Calculated properties

[PET-OMat-S (machine-learned potential)] Y3ScC2S2 (P3m1, #156): Voigt–Reuss–Hill shear modulus = 72.63 GPa, Hill Young's modulus E_H = 178.0 GPa, elastic modulus C11 = 202.2 GPa, elastic modulus C12 = 60.66 GPa, elastic modulus C13 = 55.08 GPa, elastic modulus C33 = 227.6 GPa
[PET-OMAD-S (machine-learned potential)] titanium palladium germanide (TiPdGe) (P63/mmc, #194): Voigt–Reuss–Hill shear modulus = 60.76 GPa, Hill Young's modulus E_H = 161.9 GPa, elastic modulus C11 = 279.9 GPa, elastic modulus C12 = 156.4 GPa, elastic modulus C13 = 97.15 GPa, elastic modulus C33 = 218.6 GPa